Computed values

Rb2Pt(OH)6 (P-3, no. 147) by r2SCAN+SOC -> hole-band spin splitting 0.00 meV, coefficient α of the SOC-induced valence-band spin splitting 0.00 eV Å, spin splitting ΔCB 0.00 meV, k-linear conduction-band spin-splitting coefficient 0.00 eV Å
Ce4AuN4Br3 (Amm2, no. 38) by r2SCAN+SOC -> hole-band spin splitting 7 meV, coefficient α of the SOC-induced valence-band spin splitting 0.14 eV Å, spin splitting ΔCB 14 meV
C4H4N2O2 (Pbca, no. 61) by r2SCAN+SOC -> hole-band spin splitting 0.00 meV, coefficient α of the SOC-induced valence-band spin splitting 0.00 eV Å, spin splitting ΔCB 0.00 meV, k-linear conduction-band spin-splitting coefficient 0.00 eV Å
Ag3AuO2 (R-3m, no. 166) by r2SCAN+SOC -> hole-band spin splitting 0.00 meV, coefficient α of the SOC-induced valence-band spin splitting 0.00 eV Å, spin splitting ΔCB 0.00 meV, k-linear conduction-band spin-splitting coefficient 0.00 eV Å
Ba5Bi2OSe (P4/mmm) by r2SCAN+SOC -> hole-band spin splitting 0.00 meV, coefficient α of the SOC-induced valence-band spin splitting 0.00 eV Å, spin splitting ΔCB 0.00 meV, k-linear conduction-band spin-splitting coefficient 0.00 eV Å
elpasolite CLLC by r2SCAN+SOC -> hole-band spin splitting 0.00 meV, coefficient α of the SOC-induced valence-band spin splitting 0.00 eV Å, spin splitting ΔCB 0.00 meV, k-linear conduction-band spin-splitting coefficient 0.00 eV Å
nitrous anhydride (P212121, no. 19) by r2SCAN+SOC -> hole-band spin splitting 1 meV, spin splitting ΔCB 0.00 meV
Rb2BaH4 (I-42d) by r2SCAN+SOC -> hole-band spin splitting 0.00 meV, spin splitting ΔCB 1 meV
GeNTe (C2/m, no. 12) by r2SCAN+SOC -> hole-band spin splitting 0.00 meV, coefficient α of the SOC-induced valence-band spin splitting 0.00 eV Å, spin splitting ΔCB 0.00 meV, k-linear conduction-band spin-splitting coefficient 0.00 eV Å
Na6P4O10·4H2O (P-1) by r2SCAN+SOC -> hole-band spin splitting 0.00 meV, coefficient α of the SOC-induced valence-band spin splitting 0.00 eV Å, spin splitting ΔCB 0.00 meV, k-linear conduction-band spin-splitting coefficient 0.00 eV Å
CdSnGe2Cl8 (P-1, no. 2) by r2SCAN+SOC -> hole-band spin splitting 0.00 meV, coefficient α of the SOC-induced valence-band spin splitting 0.00 eV Å, spin splitting ΔCB 0.00 meV, k-linear conduction-band spin-splitting coefficient 0.00 eV Å
YAg5Te4 (Immm, no. 71) by r2SCAN+SOC -> hole-band spin splitting 0.00 meV, coefficient α of the SOC-induced valence-band spin splitting 0.00 eV Å, spin splitting ΔCB 0.00 meV, k-linear conduction-band spin-splitting coefficient 0.00 eV Å